DFT results

Mn2FeCo (P4/mmm) / PBE / heat of formation 0.0 eV/atom
Zr<sub>5</sub>HfN<sub>6</sub> (C2/m, monoclinic) / PBEsol / mean atomic volume 12 A^3/atom
SnC (R3m) / PBEsol / computed band-gap energy 0.8 eV
SiMoN<sub>2</sub> (P4/mmm, tetragonal) / revTPSS / DOS near E<sub>F</sub> (about ±0.2 eV) 0.554 states/eV per atom / avg. Fermi velocity v<sub>F</sub> 5.966 10⁵ m/s